Computed values

crystal, system, method, remark, result
isolated Sb adatom at a close-packed step edge of Nb(110), -, transition-state theory on PBEsol, "the same calculation in r2SCAN+rVV10 missed its lab check on barriers; the prefactor is assumed, and may be tenfold off", single-path rate of adatom descent at the step via atomic exchange at 25 °C 2.5 s⁻¹; single-path rate of adatom descent at the step via atomic exchange at 100 °C 590 s⁻¹; single-path rate of adatom descent at the step via atomic exchange at 250 °C 310000 s⁻¹; single-path rate of adatom descent at the step via atomic exchange at 400 °C 9.8e+06 s⁻¹
single Pb atom on free-standing ML 1T-ZrS₂ with a top-bottom S vacancy pair at the shortest possible separation, adatom at its binding site, r²SCAN+rVV10, -, d_min(Pb–S) 2.77 Å
B interstitial at the coincidence-site-lattice interface between IrAl(110) and Ta-terminated TaN(0001) with the WC structure, "1 solute per 1.14 nm², 9:16 surface unit cell match, twist angle 5.9°, TaN strain -0.4% and -4.2%", DFT-r2SCAN, "not checked against measurements; an idealized interface, with no sites tried inside the TaN; the host has moments that may be an artifact; the conductor would break within itself first", "free-surface segregation energy from an interstitial site in bulk IrAl (negative if bound), solute on the TaN fracture surface -4.21 eV"
amorphous In₂O₃, "In atom (bonded to 5 O; 2.94 Å from the defect) at interstitial H (charge -1; as a hydroxyl; nearest metals In at 2.4 Å, In at 2.5 Å, In at 2.7 Å, In at 2.9 Å and In at 2.9 Å)", LAK on r²SCAN geometries, "such values missed their lab check, which had only other elements; a learned potential made the glass; it may ionize in a larger cell; metals trap two of the electrons, and in HSE06 such forms are almost never as stable as charge +1; includes a lasting rearrangement of the glass", indium-115 quadrupolar coupling C_Q 261 MHz